Compound	Functional	Remark	Harmonic heat capacity (500 K) [J/(g K)]	Harmonic heat capacity (600 K) [J/(g K)]
B10Co85Ga5 amorphous alloy	r2SCAN meta-GGA	a learned potential made the glass; some cells are partly ordered	0.437	0.443
a-Ga10Se62Si28	r2SCAN+rVV10	a learned potential made the glass	0.375	0.380